DFT results

Compound  Symmetry  Case  Functional  Remark  Result
Sr2CN2F2  No. 164  (10-11) facet, 9.6 Å film  r2SCAN  -  E_vac − E_CBM 0.86 eV
Pb3SSe2  No. 15  (010) facet, 19.2 Å film  r2SCAN  -  specific surface energy 0.41 J m-2
CrAlF6  No. 148  -  PBEsol+SOC  -  computed energy gap 1.84 eV
InAl4As3Sb2  No. 8  neutral indium-on-arsenic antisite defect (site 2 of 3), 30-atom cell  r2SCAN  doubtful: the moment doesn't fit the electron count, so bands are partly filled on this k-mesh  total magnetic moment per cell 0.999 μ_B; highest spin magnetic moment among all atomic sites 0.123 μ_B
HfVCo2Si2  No. 31  -  WC  -  computed energy gap 0.00 eV
La4PSb2As  No. 65  -  PBEsol  -  mean atomic volume 30.7 Å³ per atom
half-Heusler ZrNiBi  -  (110) facet, 8.8 Å film  HSE06  -  near-Fermi-level density of states (DOS, window half-width ≈ 0.2 eV) 0.364 states/eV per atom
NaAgTa2N4  I-4  -  WC  doubtful: it includes the strain energy of another functional's geometry  E_mix (ref. NaTaN2 and AgTaN2, both I-42d) 2.467 meV/atom
Hf2Ti3Rh  No. 166  cobalt substitutional on rhodium, 1 in 4  PBEsol  -  near-Fermi-level density of states (DOS, window half-width ≈ 0.4 eV) 1.172 states/eV per atom
Mg2PdZn5  I4/mmm  -  HISS  -  near-Fermi-level density of states (DOS, window half-width ≈ 0.4 eV) 0.255 states/eV per atom
Ca2Pd2In3  No. 12  -  r2SCAN+D3(BJ)-ATM  -  mean atomic volume 22.6 Å³ per atom
Cd5SSe2Te2  No. 8  -  r2SCAN  -  formation enthalpy -0.68 eV/atom
CdIn4Sb4S  R3m  (11-20) surface, 6.8 Å film  HSEsol  -  ionization energy 5.13 eV
ordered GeS0.5Te0.5  No. 26  gallium substitutional on germanium (next to 1 S), 1 in 16  r2SCAN  -  computed largest spacing between adjacent energy levels near the Fermi level 0.367 eV; computed energy separation between the highest filled and lowest empty states 0.000 eV
Pd4Al  P213  (001) surface, 13.2 Å film  PBEsol  -  vacuum work function 4.76 eV
La3IrAu  No. 63  -  PBEsol  -  formation enthalpy -0.63 eV/atom